First-principles data

## solid Mg(C6H13N)(C5H5)2 (C6H13N has SMILES NC1CCCCC1), molecular crystal, space group P21/c, 8 formula units per primitive cell
rev-vdW-DF2 results
mean distance between bonded magnesium and carbon atoms: 2.404 angstrom
mean distance between bonded magnesium and nitrogen atoms: 2.122 angstrom
shortest C···H contact between neighbouring molecules: 2.36 angstrom
shortest intermolecular hydrogen–hydrogen contact distance: 2.06 angstrom
shortest N···C contact between neighbouring molecules: 3.34 angstrom
shortest Mg···C contact between neighbouring molecules: 3.79 angstrom

## the gas-phase dissociation ZnFI → ZnI + F
PBE0-D3(BJ)//ωB97X-D3(BJ) results
remark: not checked against measurements
BDE at 0 K: 4.92 eV

## C_Si near the 4H-SiC(1-100)/SiO₂ interface, 1.1 Å into the 4H-SiC from interface 1, at a site bonded to 3 C + 1 O
HISS results
remark: one site in one model; shallow levels aren't counted; includes a wider rearrangement of the stack; its rebonding leaves an atom further out short of a bond
lowest-formation-energy charge state with the Fermi level at the valence band edge of 4H-SiC: 2 e
stable defect charge in the n-type limit (EF = E_CBM) of 4H-SiC: 0.00 e

## an extra In atom in silicon-rich hydrogenated amorphous silicon nitride (SiN:H) with 13% H, charge +1, Fermi level at mid-gap, mean over cells' lowest sites
HSE06 on r²SCAN geometries results
remark: not checked against measurements; the glass is a bond-switching model
solution energy relative to a free In atom: -1.02 eV

## NH₃ on hydroxylated m-HfO₂(-111) (2.3 terminal OH, 2.3 bridging OH, 2.3 H₂O per nm²), coverage 0.76 per nm², intact
ωB97M-V//r²SCAN+rVV10 results
remark: not checked against measurements
adsorption energy (negative if bound): -1.18 eV

## gas-phase reaction Ti(NMe2)4(AsH3) → Ti(NMe2)4 + AsH3
CCSD(T)//PBE0-D3(BJ) results
remark: not checked against measurements; a ligand is only loosely held
bond dissociation enthalpy, ΔH_298: 13.8 kJ/mol

## pristine anatase TiO₂(101), O atom (bonded to Mo) of intact adsorbed MoO2Cl2, coverage 0.86 per nm²
PBEsol ΔSCF on r²SCAN+rVV10 geometries results
remark: its lab check passed, but had no case like this; partly dissociated, with a bond stretched by over 18%
O 1s core ionization energy (relative to the vacuum level of the surface with no adsorbate, calibrated using one experimental peak): 536.68 eV
O 1s core-level shift with respect to the substrate line: 1.01 eV

## CuAl2 in I4/mcm, W on Cu's site
RPBE on r²SCAN geometries results
remark: not checked against measurements
E_sol(W), μ_W = E_bulk(W), μ_Cu = E_bulk(Cu): 1.62 eV

## dissociative electron capture by TeO(OH)₂ in the gas phase giving TeO(OH) + OH⁻
r²SCAN-D4//ωB97X-D3(BJ) results
remark: not checked against measurements
thermochemical threshold at 0 K: 1.45 eV

## gaseous TiOI⁻, triplet, anion of: iodooxotitanium
ωB97X-D3(BJ) results
interatomic distance d(Ti-O): 1.640 angstrom
interatomic distance d(Ti-I): 2.742 angstrom
θ(I–Ti–O): 127 deg

## atomic Ni adsorbed on Al/Ni-terminated NiAl(110) precovered with 2.1 I per nm², 0.94 nm² cell
rev-vdW-DF2 results
sum of net atomic Bader charges over the adsorbate: -0.58 e
change in surface work function after adsorption: 0.00 eV
highest harmonic vibrational frequency of the adsorbate: 204 cm^-1

## reaction Rh(cod)(Cp)* → Rh(cyclo[CH2CH2CHCHCH2CHCHCH])(Cp)* + H* on Rh(111) precovered with 3.8 NH per nm², 1.57 nm² cell, cod: 1,5-cyclooctadiene
harmonic transition-state theory on RPBE//rev-vdW-DF2 results
remark: any barrier to entering the layer is left out; may be too fast, as any rise to the separated fragments isn't counted
log10(sr) at 300 °C, with sr the reactive sticking coefficient without blocking by the layer: -16.1

## one N atom replacing one O atom in amorphous In-Ga-Zn oxide (In:Ga:Zn atomic ratio 1:4:1), at an O site originally bonded to Zn at 1.96 Å, Zn at 1.98 Å, Ga at 2.02 Å, In at 2.17 Å, Fermi level at the conduction band minimum, against ½N2 and ½O2
DD-PBE0 results
remark: a learned potential made the glass; not checked against measurements, and a related check on crystals missed; a single hole may be bound too weakly; one site in one model
defect formation energy E^f[X^q] for q = 0: 4.95 eV

## pair of neutral P and K atoms in vacuum, lowest electronic state found, spin-unrestricted
scalar-relativistic r²SCAN results
expectation value of S² at a separation of 0.15 Å: 2.00
expectation value of S² at a separation of 0.2 Å: 2.00
expectation value of S² at a separation of 0.25 Å: 2.00
expectation value of S² at a separation of 0.3 Å: 2.00
expectation value of S² at a separation of 0.35 Å: 0.00
expectation value of S² at a separation of 0.4 Å: 0.00

## gas-phase electron-impact dissociative ionization e + HSO₂ → SO₂⁺ + H + 2e
ωB97M-V//ωB97X-D3(BJ) results
remark: not checked against measurements
thermochemical threshold at 0 K: 13.09 eV

## H-passivated GaN(000-1), reaction Mg(C5H5)2(g) + H* → MgC5H5* + C5H6(g) (exchange with a surface group; the molecule's C atom bonds to the surface group's H atom, and the rest of the molecule stays on the surface) at a surface N atom, H on three top atoms in four, 1.05 nm² cell
rev-vdW-DF2//r²SCAN+rVV10 results
remark: not checked against measurements; includes a rearrangement after desorption
product desorption energy: -0.37 eV